PBEsol gives a neutral Hf-on-Sn antisite in a sheet of Hf2SnSe6 (36-atom cell, from the pure elements) a formation energy E_f of -3.40 eV.
r2SCAN gives the (112̄0) surface of CrAgTe₂ (R3̄m) (thickness t = 5.9 Å) a surface energy per unit area of 0.48 J/m2.
r2SCAN gives neutral Ag on the Pd site in ZnAgPd₂ (P4/mmm) (32-atom cell, μ_i = μ_i(pure element)) a formation energy E_f of 0.58 eV.
HSE06 gives a neutral Pb vacancy (site 2 of 4) in Pb4Cd2Se3Te3 (Cm) (36-atom cell, from the pure elements) (remark: doubtful: it includes the strain energy of another functional's geometry) a formation energy E_f of 1.79 eV.
r2SCAN+D3(BJ)-ATM predicts that a Sb atom occupying a S lattice site (site 3 of 4) in ZnCd₆S₄Se₃ (R3m) (substitution level 1/12) has a net spin magnetization integrated over the cell of 0.996 μ_B and a largest on-site spin moment of 0.303 μ_B.
rev-vdW-DF2 predicts that the (100) surface of YGeS (I4/mmm) (thickness t = 5.6 Å) has an electron work function of 4.35 eV.
HSE06 predicts that the (010) surface of Ga₃PAs₂ (Cc) (thickness t = 17.8 Å) has a mean nearest-neighbour (NN) spacing of 2.388 Å, a film thickness (nucleus to nucleus) of 16.36 Å and a shortest interatomic distance d_min of 2.328 Å.
r2SCAN gives a neutral Ta-site vacancy (site 3 of 5) in VTa₅C₃ (P3m1) (36 atoms per supercell) an electronic density of states near the Fermi level (within about 0.4 eV) of 0.404 states/eV per atom.
HSE06 predicts that the (001) surface of TiZrSi (I4/mmm) (thickness t = 7.3 Å) has a calculated bandgap energy of 0.00 eV.
r2SCAN+SOC predicts that Pt₅Pd₃Cr₂ (Pm) (remark: not the ground state) has a magnetic moment per atom of 0.63 μB/atom.
PET-MAD-S 1.6 (machine-learned potential) gives Pd₂Ta₃ (I4/mmm) a bulk modulus of 177 GPa.
mBEEF predicts that a neutral S interstitial in PtSnS₂Te₂ (Pm) (24 atoms per supercell) has a calculated largest gap near E_F of 0.337 eV and a calculated HOMO-LUMO energy gap ΔE_HL of 0.337 eV.
SevenNet-0 (machine-learned potential) gives YO (R3̄m) an E_f of -2.90 eV per atom.
PBEsol predicts that AgCo₂Ir (R3̄m) has an electronic density of states near the Fermi level (within about 0.4 eV) of 0.987 states/eV per atom, a degree of spin polarisation around E_F of -39.56 % and a largest on-site spin moment of 1.697 μ_B.
PBEsol predicts that Cu₃Ni₃Co (Imm2) has an electronic density of states near the Fermi level (within about 0.4 eV) of 1.140 states/eV per atom, a degree of spin polarisation around E_F of -42.01 % and a largest on-site spin moment of 1.626 μ_B.
PBEsol gives a (110) film of BiRu₂Sc (thickness ≈ 9 Å) a length of lattice vector a of 4.544 Å, a unit-cell parameter b of 6.427 Å, a mean nearest-neighbour (NN) spacing of 2.689 Å and an out-of-plane distance between the outermost atoms of 7.204 Å.
SevenNet-0 (machine-learned potential) gives TiLiNaF₆ (P312) a bulk modulus of 49 GPa.
PBEsol gives Ti substituting for Zr in Zr2MoGe2 (P4/mbm) (1 in 12) an electronic density of states near the Fermi level (within about 0.4 eV) of 0.397 states/eV per atom.
PBEsol predicts that MnTi₂Ba₃O₉ (P3̄m1) has a largest on-site spin moment of 2.443 μ_B.
HSE06 gives a Ti atom occupying a Sc lattice site in RhScGe (Pnma) (substitution level 1/8) an electronic density of states near the Fermi level (within about 0.4 eV) of 0.298 states/eV per atom.
r2SCAN+D3(BJ)-ATM predicts that IrSr₂ (Fm3̄m) has an average volume per atom of 30.8 Å3/atom.
PBEsol gives a (001) film of VW (about 9 Å thick ({110} on the underlying cubic axes)) an electron work function of 4.86 eV.
PBEsol gives the (001) surface of RuAs₃ (P1̄) (thickness t = 19.3 Å) an electron work function of 4.82 eV.
MACE-MPA-0 (machine-learned potential) predicts that Cr₃WTi₂ (P4/mmm) has an average volume per atom of 14.1 Å3/atom.